## amorphous HfO2 with 6.7 OH per nm², reaction [C6H6N]* + Hf(NO3)4 → NO3* + [C6H6N]Hf(NO3)3 at a full inhibitor layer of aniline (bound by aniline + OH* → C6H6N* + H2O; 4.2 per nm²), 1.19 nm² cell
rev-vdW-DF2//r²SCAN+rVV10 results
remark: not checked against measurements; from a constrained structure, not a true saddle; one patch of a glass that a learned potential made; the true top may be higher
transition-state energy (relative to the separated reactants): 1.21 eV